| crystal | symmetry | functional | volumetric mass density [g/cm3] | crystal binding energy relative to isolated atoms [eV per atom] | D(EF) [per eV per atom] |
|---|---|---|---|---|---|
| MnTcAs | P-62m | DFT (r2SCAN) | 8.53 | 4.42 | 0.52 |